First-principles data

DFT (r2SCAN) run on scheelite LiErF4 finished: effective mass of conduction electrons within the a–b plane = 0.58 m_e, electron effective mass along c = 0.63 m_e
DFT (r2SCAN) run on Ce2CoZrS5 in Cmc2_1 finished: formation energy = -1.9 eV/atom
r²SCAN+rVV10 run on NiRhSe4 in P2/m (remark: metallic, and in good metals electrons carry most of the heat) finished: B/G = 2.56, v_l = 3.78 km s⁻¹, transverse sound velocity = 1.91 km s⁻¹, v_m = 2.14 km s⁻¹, Debye temp. = 240 K, minimum lattice thermal conductivity = 0.60 W m⁻¹ K⁻¹
DFT (r2SCAN) run on CaHgSi in Cmcm finished: mean interband ε″ (800–2500 nm) = 14